| compound | symmetry | system | functional | remark | result |
|---|---|---|---|---|---|
| Cs2SeF2Cl4 | I4/mmm | neutral Cl interstitial, 36-atom cell | PBEsol | - | net spin moment of the cell 1 μB; largest spin moment on one atom 0.471 μB |
| BaUSi2O8 | Cmcm | neutral Si self-interstitial, simulation box of 24 atoms | PBEsol+SOC | doubtful: the moment doesn't fit the electron count, so bands are partly filled on this k-mesh | net spin moment of the cell 0.949 μB; largest spin moment on one atom 0.499 μB; largest orbital moment on one atom, in size 0.597 μB |
| Mn4ZnN3 | P63/mmc | Cd substituting for Zn, 25% Cd | HISS | - | net spin moment of the cell 65.16 μB; largest spin moment on one atom 4.026 μB |
| H2NiSeO5 | C2/c | neutral O vacancy (next to 2 H), 36-atom cell | WC | - | net spin moment of the cell 8 μB; largest spin moment on one atom 1.620 μB |
| SrGa2Se2Te2 | Cccm | neutral missing Ga atom, simulation box of 28 atoms | PBEsol+D3 | doubtful | net spin moment of the cell 0.493 μB; largest spin moment on one atom 0.133 μB |
| Zr3TiO8 | P-43m | Bi dopant on a Ti site, site fraction 1/4 | OFR2 | - | net spin moment of the cell 0.999 μB; largest spin moment on one atom 0.195 μB |
| Rb2MnCl6 | Fm-3m | O dopant on a Cl site, site fraction 1/24 | PBEsol | - | net spin moment of the cell 11 μB; largest spin moment on one atom 2.787 μB |
| RbTlI2 | R-3m | Pb dopant on a Tl site, site fraction 1/7 | vdW-DF-cx | - | net spin moment of the cell 1 μB; largest spin moment on one atom 0.568 μB |
| NaInSeTe | Cc | Sb dopant on a Te site, site fraction 1/8 | r2SCAN | - | net spin moment of the cell 0.999 μB; largest spin moment on one atom 0.292 μB |
| Ga3AlSe2S2 | P3m1 | neutral Ga-on-Se antisite (site 1 of 2), 32-atom cell | PBEsol | doubtful: the moment doesn't fit the electron count, so bands are partly filled on this k-mesh | net spin moment of the cell 0.556 μB; largest spin moment on one atom 0.075 μB |
| CuSiO3 (copper(II) metasilicate) | Pmma | Ge dopant on a Cu site, site fraction 1/6 | rVV10 | not the ground state; doubtful: the cell isn't fully relaxed | net spin moment of the cell 5 μB; largest spin moment on one atom 0.674 μB |
| delafossite copper aluminum dioxide | R-3m | Ti dopant on a Cu site, site fraction 1/13 | LDA | doubtful: the moment doesn't fit the electron count, so bands are partly filled on this k-mesh | net spin moment of the cell 2.786 μB; largest spin moment on one atom 1.207 μB |
| TiS3 (titanium trisulphide) | P2_1/m | Bi dopant on a Ti site, site fraction 1/8 | r²SCAN+D3(BJ)-ATM | - | net spin moment of the cell 1 μB; largest spin moment on one atom 0.090 μB |
| SrH4N2 | Fddd | Sc dopant on a Sr site, site fraction 1/4 | HSE06 | doubtful | net spin moment of the cell 0.500 μB; largest spin moment on one atom 0.025 μB |
| K2MnGeF6 | R-3 | In dopant on a Ge site, site fraction 1/4 | PBEsol | - | net spin moment of the cell 19 μB; largest spin moment on one atom 4.256 μB |
| wurtzite-kesterite Ag2ZnSiS4 | - | Sb dopant on a S site (site 2 of 4), site fraction 1/16 | r2SCAN | - | net spin moment of the cell 1 μB; largest spin moment on one atom 0.245 μB |
| ramsdellite titanium(IV) oxide | - | Ca dopant on a Ti site, doped with 25% calcium | PBEsol | - | net spin moment of the cell 2 μB; largest spin moment on one atom 0.971 μB |
| stannite AZTS | - | vanadium dopant on a Sn site, site fraction 1/4 | PBEsol | - | net spin moment of the cell 0.963 μB; largest spin moment on one atom 0.905 μB |
| MgCuVO4 | Cmcm | Hf dopant on a vanadium site, site fraction 1/4 | r2SCAN | - | net spin moment of the cell 1 μB; largest spin moment on one atom 0.263 μB |
| Ba6HfO8 | Fm-3m | neutral missing O atom (6-fold site), simulation box of 30 atoms | PBEsol | doubtful: the moment doesn't fit the electron count, so bands are partly filled on this k-mesh | net spin moment of the cell 0.870 μB; largest spin moment on one atom 0.027 μB |
| Mn2InTaO6 | R3 | Pb dopant on an In site, site fraction 1/4 | PBEsol | - | net spin moment of the cell 1 μB; largest spin moment on one atom 4.140 μB |
| B1 magnesium selenide | - | Ni dopant on a Mg site, site fraction 1/27 | PBEsol | - | net spin moment of the cell 2 μB; largest spin moment on one atom 1.230 μB |
| Mg2BiVO6 | Cmcm | Cl substituting for O (4-fold site), 1 in 24 | PBEsol | doubtful: the moment doesn't fit the electron count, so bands are partly filled on this k-mesh | net spin moment of the cell 0.576 μB; largest spin moment on one atom 0.160 μB |
| Ga6Al2N5P3 | Pm | neutral missing Ga atom (site 2 of 6), simulation box of 32 atoms | r²SCAN+rVV10 | doubtful: the moment doesn't fit the electron count, so bands are partly filled on this k-mesh | net spin moment of the cell 1.52 μB; largest spin moment on one atom 0.419 μB |
| ZnWO4 | P2/c | Re substituting for Zn, 1 in 4 | r2SCAN | - | net spin moment of the cell 1.001 μB; largest spin moment on one atom 1.561 μB |
| SiO2 (silicon(IV) oxide) | I-42d | Mg dopant on a Si site, site fraction 1/16 | rMS-RPBEl | - | net spin moment of the cell 2 μB; largest spin moment on one atom 0.370 μB |
| Mg3BN3 | P4/mmm | Mn substituting for Mg (5-fold site), 1 in 24 | r²SCAN+rVV10 | - | net spin moment of the cell 5 μB; largest spin moment on one atom 3.922 μB |
| YAlO3 | Pnma | Se substituting for Al, 1 in 8 | r2SCAN | - | net spin moment of the cell 1 μB; largest spin moment on one atom 0.337 μB |
| KNa2Ag3P2 | R-3m | Ni dopant on an Ag site, site fraction 1/12 | r²SCAN+rVV10 | - | net spin moment of the cell 1 μB; largest spin moment on one atom 0.748 μB |
| BaSr2Sc2O6 | I4/mmm | Bi dopant on a Sr site, site fraction 1/6 | optPBE-vdW | doubtful | net spin moment of the cell 0.124 μB; largest spin moment on one atom 0.007 μB |
| Ta2VO6 | P-31m | neutral V interstitial, 27-atom cell | r2SCAN | - | net spin moment of the cell 10 μB; largest spin moment on one atom 2.438 μB |
| MnBiS2Br | C2/m | neutral missing S atom (4-fold site), simulation box of 30 atoms | r2SCAN | not the ground state | net spin moment of the cell 30 μB; largest spin moment on one atom 4.537 μB |